Computed values

[r²SCAN on r²SCAN+rVV10 geometries] bare Si0.5Ge0.5(100), with buckled dimers (p(2×2)), Cl atom (bonded to Mo) of intact adsorbed MoO2Cl2, coverage 0.82 per nm² (remark: one random arrangement of the alloy; at best metastable, as a reacted form is lower): Bader charge of Cl (ground state) = -0.48 e
[r²SCAN on r²SCAN+rVV10 geometries] Ir(111)-(2×2) with 0.25 ML of O in fcc sites, Cl atom (bonded to P; one of 3 alike) of intact adsorbed PCl3, coverage 0.98 × 10¹⁴ cm⁻² (remark: at best metastable, as a reacted form is lower): Bader charge of Cl (ground state) = -0.53 e, Bader charge of Cl (with the core hole, counting its charge) = 0.04 e, adsorbate's gain of Bader electrons with the core hole (which overstates the charge transfer) = 0.65
[r²SCAN on r²SCAN+rVV10 geometries] bare Si(100), with buckled dimers (p(2×2)), Cl atom (bonded to Mo, and to Si of the surface) of intact adsorbed MoO2Cl2, coverage 0.85 per nm² (remark: at best metastable, as a reacted form is lower): Bader charge of Cl (ground state) = -0.68 e, Bader charge of Cl (with the core hole, counting its charge) = -0.06 e, adsorbate's gain of Bader electrons with the core hole (which overstates the charge transfer) = 0.34
[r²SCAN on r²SCAN+rVV10 geometries] clean GaAs(110), Cl atom (in Cl5Si2; bonded to Si; one of 5 alike) of reacted Si2Cl6 (split into Cl5Si2 (on As) and Cl (on Ga)), coverage 0.74 × 10¹⁴ cm⁻² (remark: other products may be lower): Bader charge of Cl (ground state) = -0.73 e, Bader charge of Cl (with the core hole, counting its charge) = 0.01 e, adsorbate's gain of Bader electrons with the core hole (which overstates the charge transfer) = 0.29, range of the initial-state Cl 2p3/2 shifts over the like atoms (highest less lowest) = 0.47 eV
[r²SCAN on r²SCAN+rVV10 geometries] clean (0001) surface of cobalt, Cl atom (bonded to 3 Co of the surface; one of 4 alike) of reacted GeCl4 (split into Ge (on Co) and 4 × Cl (on Co)), coverage 1.19 × 10¹⁴ cm⁻² (remark: other products may be lower): Bader charge of Cl (ground state) = -0.54 e, Bader charge of Cl (with the core hole, counting its charge) = -0.04 e, adsorbate's gain of Bader electrons with the core hole (which overstates the charge transfer) = 0.61, range of the initial-state Cl 2p3/2 shifts over the like atoms (highest less lowest) = 0.06 eV
[r²SCAN on r²SCAN+rVV10 geometries] pristine p(2×2)-reconstructed Ge(100) with buckled dimers, Cl atom (bonded to B; one of 2 alike) of intact adsorbed BCl3, coverage 0.78 × 10¹⁴ cm⁻² (remark: partly dissociated, with a bond stretched by over 18%; at best metastable, as a reacted form is lower): Bader charge of Cl (ground state) = -0.72 e, Bader charge of Cl (with the core hole, counting its charge) = 0.02 e, adsorbate's gain of Bader electrons with the core hole (which overstates the charge transfer) = 0.38, range of the initial-state Cl 2p3/2 shifts over the like atoms (highest less lowest) = 0.15 eV
[r²SCAN on r²SCAN+rVV10 geometries] clean (0001) surface of titanium, Cl atom (bonded to 3 Ti of the surface) of reacted SiMe3Cl (split into C3H7Si (on Ti), 2 × H (on Ti) and Cl (on Ti)), coverage 0.84 × 10¹⁴ cm⁻² (remark: other products may be lower): Bader charge of Cl (ground state) = -0.80 e, Bader charge of Cl (with the core hole, counting its charge) = -0.19 e, adsorbate's gain of Bader electrons with the core hole (which overstates the charge transfer) = 0.45
[r²SCAN on r²SCAN+rVV10 geometries] In2O3(111) (bixbyite, clean surface), Cl atom (in BCl2; bonded to B; one of 2 alike) of reacted BCl3 (split into BCl2 (on O) and Cl (on In)), coverage 0.56 × 10¹⁴ cm⁻² (remark: other products may be lower): Bader charge of Cl (ground state) = -0.70 e, Bader charge of Cl (with the core hole, counting its charge) = 0.05 e, adsorbate's gain of Bader electrons with the core hole (which overstates the charge transfer) = 0.17, range of the initial-state Cl 2p3/2 shifts over the like atoms (highest less lowest) = 0.06 eV